Simulation summary

compound & symmetry & case & method & remark & result \\
\hline
Hf2TaS3Te3 & - & Sb atom occupying a Te lattice site (site 2 of 3) in a sheet, 1/9 substitution & r2SCAN+D3(BJ) & - & density of states within about 0.4 eV of the Fermi energy 0.361 states/eV per atom \\
Ag2GaGeTe4 & I-4 & Fe substituting for Ga, 1 in 4 & PBEsol & - & density of states within about 0.4 eV of the Fermi energy 0.296 states/eV per atom; spin polarization ratio near the Fermi energy -9.33 %; total spin magnetic moment of the cell 1.913 Bohr magnetons; largest on-site spin moment 2.561 Bohr magnetons \\
Y4C5 & Pbam & - & vdW-DF2 & doubtful: the cell's symmetry or starting geometry may have kept it from a lower structure & density of states within about 0.4 eV of the Fermi energy 0.382 states/eV per atom \\
TaPt3Se8 & P-3m1 & neutral Pt vacancy (site 1 of 2), 36-atom host supercell & optB88-vdW & - & density of states within about 0.4 eV of the Fermi energy 0.456 states/eV per atom \\
Ti2Ir & I4/mmm & neutral Ir antisite on the Ti site, 27-atom host supercell & MS-PBEl & - & density of states within about 0.4 eV of the Fermi energy 0.592 states/eV per atom \\
Ba2CdReO6 & Fm-3m & - & PBEsol & - & density of states within about 0.4 eV of the Fermi energy 0.441 states/eV per atom; spin polarization ratio near the Fermi energy 49.67 %; largest on-site spin moment 0.483 Bohr magnetons \\
Hf2V3Pt & R-3m & - & optB88-vdW & - & density of states within about 0.4 eV of the Fermi energy 0.928 states/eV per atom \\
Ta3C2 & R-3m & Zr substituting for Ta (6-fold site), 1 in 21 & HSE06 & - & density of states within about 0.4 eV of the Fermi energy 0.252 states/eV per atom \\
Sr2RuCo3Ge4 & C222 & Al substituting for Ge (next to 4 Co), 1 in 12 & SOGGA11 & - & density of states within about 0.4 eV of the Fermi energy 0.627 states/eV per atom \\
ordered Hf0.5Zr1.5N & Cmmm & neutral N vacancy (site 3 of 3), 24-atom host supercell & HSE06 & - & density of states within about 0.4 eV of the Fermi energy 0.402 states/eV per atom \\
Ti2TaSb & P4_2/mmc & - & r2SCAN & - & density of states within about 0.4 eV of the Fermi energy 1.214 states/eV per atom \\
W2Mo2Ir3Pt & Pmm2 & neutral Ir vacancy (site 3 of 3), 32-atom cell & HSE03 & - & density of states within about 0.4 eV of the Fermi energy 0.503 states/eV per atom \\